{"compound": "triclinic C12H10Cl3N2Sb", "space_group": "No. 2", "system": "(0 0 1) surface plane, Cl-terminated, with H2Cl beneath", "method": "r2SCAN+rVV10", "E_surf [J/m²]": 0.12}
{"compound": "C-type Sc2O3", "system": "B at an interstitial site", "method": "r2SCAN with HSE06 band edges", "remark": "further charges may be stable", "no. of unpaired electrons for defect charge +3": 0.00, "no. of unpaired electrons for defect charge +1": 0.00, "no. of unpaired electrons for defect charge 0": 1, "no. of unpaired electrons for defect charge -1": 0.00}
{"compound": "orthorhombic Mg2ZnSe2S", "space_group": "No. 36", "system": "H at an interstitial site, at the chemical potential limit most favorable to the defect", "method": "r2SCAN with HSE06 band edges", "formation energy (charge +1, Fermi level at VBM) [eV]": 0.18, "formation energy (charge 0, Fermi level at VBM) [eV]": 2.88, "formation energy (charge -1, Fermi level at VBM) [eV]": 4.31}
{"compound": "ZnO", "system": "Mg migration by the interstitial mechanism, wurtzite, charge +2", "method": "RPA+ on r2SCAN's orbitals", "remark": "this method missed its lab check", "migration barrier in the (0 0 1) plane [eV]": 1.01}
{"compound": "tetragonal NaS2", "space_group": "No. 122", "system": "F incorporated on the S sublattice, on the 16e position, fractional coordinates 0.03, 0.25, 0.3", "method": "r2SCAN with HSE06 band edges", "remark": "further charges may be stable", "(0/-) acceptor level above the valence band [eV]": 1.65, "(0/-) acceptor level below the conduction band [eV]": 1.44}
{"compound": "Ca2BiO2(AsO4)", "space_group": "Cmc21", "method": "DFT (r2SCAN)", "formation energy from the elements [eV/atom]": -2.31}
{"compound": "cubic MnAuSb", "space_group": "No. 216", "system": "(1 0 0) surface plane, terminated by half a plane of Au, with MnSb beneath", "method": "DFT (r2SCAN)", "isotropic part of the surface stress tensor (positive for tension) [N/m]": -0.1}
{"compound": "Sr2Cr3As2O2", "space_group": "I4/mmm", "system": "dilute P solute", "method": "DFT (r2SCAN)", "remark": "it replaces As; with a chemical potential of -1.06 eV for the replaced atom", "enthalpy of solution from the pure element [eV]": -1.27}